First-principles data

amorphous InGaZnO4 (cooled at 3 K/ps), O atom (bonded to 1 In and 3 Zn; 3.51 Å from the defect) at an O vacancy holding one H (charge -1; as H on metal; the missing O was bonded to 1 Ga and 3 Zn; nearest metals Zn at 2.0 Å, Ga at 2.0 Å, In at 2.1 Å, Zn at 2.8 Å and Ga at 2.9 Å) / HSE06 on r2SCAN geometries (remark: such values missed their lab check; a learned potential made the glass; metals trap two of the electrons, and in HSE06 such forms are almost never as stable as charge +1) / ¹⁷O quadrupole coupling C_Q (eQV_zz/h): 4.13 MHz